{"formula": "fluorinated monoclinic ZrO2(-111), with 18.0 F per nm²", "case": "etch step *ZrF4 + HCl(g) → *ZrF4-Cl + H (on 1 O), where Cl is shared with Zr (HCl splitting its H-Cl bond), site Zr initially bonded to O at 1.97, 1.99, 2.24 Å and F at 2.02, 2.07, 2.16, 2.36 Å, 1.33 nm² cell", "xc": "r2SCAN+rVV10", "remark": "the saddle may be that of another motion; the surface is metastable, as it has a lower form", "Zr-Cl distance at the transition state (a bond that the reaction forms) [Å]": 2.46, "Cl-H distance at the transition state (a bond that the reaction breaks) [Å]": 2.45}